{"compound": "silicon carbide", "space_group": "R3m", "system": "two-dimensional crystal, thickness of 2 layers", "method": "HISS", "calculated band-gap energy [eV]": 3.20, "lab value": "bulk SiC (4H, P63mc): band gap 3.2 eV (298 K)"}
{"compound": "MnAlSi", "space_group": "I4mm", "system": "(110) facet, d_slab = 4.2 Å", "method": "PBEsol", "calculated band-gap energy [eV]": 0.00}
{"compound": "potassium nitrite", "space_group": "P2_1/c", "system": "(010) facet, d_slab = 14.3 Å", "method": "LDA", "calculated band-gap energy [eV]": 2.13}
{"compound": "SbAlTe3", "space_group": "P-1", "system": "(100) facet, d_slab = 8.1 Å", "method": "N12-SX", "calculated band-gap energy [eV]": 1.83}
{"compound": "Mg4CuZn", "space_group": "I422", "system": "(100) facet, d_slab = 16.4 Å", "method": "HSE12s", "calculated band-gap energy [eV]": 0.00}
{"compound": "BaAgCuSeS", "space_group": "C2/m", "method": "PBEsol", "calculated band-gap energy [eV]": 0.91}
{"compound": "ZrSn2Se6", "space_group": "R-3", "system": "two-dimensional crystal, thickness of 3 layers", "method": "LDA", "remark": "doubtful: the gap is so narrow that the bands may be crossed or inverted", "calculated band-gap energy [eV]": 0.13}
{"compound": "Sc3GeTe2", "space_group": "Fddd", "system": "(010) facet, d_slab = 8.5 Å", "method": "HISS", "calculated band-gap energy [eV]": 0.00}
{"compound": "PtSnSe", "system": "(100) slab, approximately 9 Å thick, with Ge on the outermost Sn sites", "method": "HSE06", "calculated band-gap energy [eV]": 0.40}
{"compound": "BaCaAu2As2", "space_group": "P-3m1", "method": "HSEsol+SOC", "calculated band-gap energy [eV]": 0.00}
{"compound": "Sr2O5I", "space_group": "C2", "system": "(001) facet, d_slab = 11.3 Å", "method": "BEEF-vdW", "calculated band-gap energy [eV]": 0.00}
{"compound": "Sc2RuZn4", "space_group": "P4/nmm", "system": "(100) facet, d_slab = 6.7 Å", "method": "r2SCAN+SOC", "calculated band-gap energy [eV]": 0.00}